Calculated properties

Ta<sub>3</sub>VO<sub>10</sub> (space group Pm)
functional: DFT (LDA)
D<sub>calc</sub>: 5.645 g/cm^3
average nearest-neighbor distance: 1.806 angstrom
length of lattice vector a: 5.521 angstrom
unit-cell parameter b: 3.459 angstrom
c: 11.61 angstrom
angle β between the conventional lattice vectors a and c: 91.23 °